ωB97M-V//r2SCAN+rVV10 predicts that the etch step (*NH)2(*O)SiF + HF(g) + H2O(g) → (*NH)(*O)SiF2···*NH2 + H2O(g) (HF adding across the Si-N back bond, with H2O as the proton's relay; NH in place of two of the site's O neighbours) on silanol-terminated alpha-cristobalite SiO<sub>2</sub> (101) surface, 4.9 OH nm⁻², all single silanols (1.63 nm² cell) (remark: not checked against measurements; a better way to the gas may need less) has a ΔE<sub>des</sub> of the gaseous product of 0.55 eV.